DFT results

thermal ALD of CoSi2 on Si-terminated CoSi2(111) from Co(tmeda)Cl2, then SiH4, then H2 (doses: 10 Pa for 2 s then 100 Pa for 10 s then 100 Pa for 10 s, with 5 s purges, tmeda: tetramethylethylenediamine) was studied in a mean-field microkinetic model on optB88-vdW//rev-vdW-DF2 (worse than guessing on published processes) (remark: this model missed its lab check; growth from the precursor alone may be false; the precursor already loosens a ligand as it lands; the model has no sink for the precursor's carbon, so any that stays limits growth; some by-products' volatility is assumed; saturation is unsure, as dense layers rebuild the surface; self-limited growth; the amount may depend on the film's assumed reach), where its net Co loading per cycle at T = 200 °C equals 12 atoms/nm², its net Si loading per cycle at T = 200 °C equals 23 atoms/nm², its net Co loading per cycle at T = 300 °C equals 15 atoms/nm², its net Si loading per cycle at T = 300 °C equals 30 atoms/nm², its net Co loading per cycle at T = 400 °C equals 20 atoms/nm² and its net Si loading per cycle at T = 400 °C equals 41 atoms/nm².

CoSi-on-CoSi(100) thermal ALD (Co/Si-terminated starting surface, CoCl2 pulse then SiH2I2 pulse) (doses: 10 Pa for 2 s then 100 Pa for 10 s, with 5 s purges) was studied in a mean-field microkinetic model on r2SCAN+rVV10//rev-vdW-DF2 (worse than guessing on published processes) (remark: this model missed its lab check; growth from the precursor alone may be false; some by-products' volatility is assumed; the slab's lower magnetic state isn't used; self-limited growth, off the film's composition; the amount may depend on the film's assumed reach), where its net Co loading per cycle at T = 400 °C equals 18 atoms/nm² and its net Si loading per cycle at T = 400 °C equals 37 atoms/nm².